DFT results

YPt2Au3 (Imm2) by DFT (r2SCAN) → net magnetization 0.00 μ_B/atom
Cu7Ag (P4/mmm) by DFT (r2SCAN) → net magnetization 0.00 μ_B/atom
L11 NiCu (R-3m) by DFT (PBEsol) → net magnetization 0.00 μ_B/atom
monoclinic BaAu2Sb2 (P2_1/m) by DFT (r2SCAN) → net magnetization 0.00 μ_B/atom
orthorhombic Tm3Ru2Ge3 (Cmcm) by DFT (r2SCAN) (remark: 4f moments left out) → net magnetization 0.00 μ_B/atom
rhombohedral CaAu6Si2 (R-3m) by DFT (r2SCAN) → net magnetization 0.00 μ_B/atom
monoclinic LiP (P2_1/c) by DFT (r2SCAN) → net magnetization 0.00 μ_B/atom
monoclinic Cu2CoSiO5 (C2/c) by r²SCAN+U → net magnetization 0.00 μ_B/atom
rhombohedral AgScS2 (R3m) by r²SCANh → net magnetization 0.00 μ_B/atom
tetragonal Cu2InGaTe4 (I-4) by r²SCAN+rVV10 → net magnetization 0.00 μ_B/atom
orthorhombic La2SiP (Cmcm) by hybrid DFT (HSE06) → net magnetization 0.00 μ_B/atom
tetragonal Sc3MgIn4 (I4/mmm) by DFT (r2SCAN) (remark: the magnetic order is undecided) → net magnetization 0.12 μ_B/atom
L21 YPd2In by DFT (r2SCAN) → net magnetization 0.00 μ_B/atom
rhombohedral Ta4C3 (R3m) by DFT (r2SCAN) → net magnetization 0.00 μ_B/atom
orthorhombic Zr3RhO (Cmcm) by hybrid DFT (HSE06) → net magnetization 0.00 μ_B/atom
tetragonal AgAlBr4 (P-42c) by DFT (r2SCAN) → net magnetization 0.00 μ_B/atom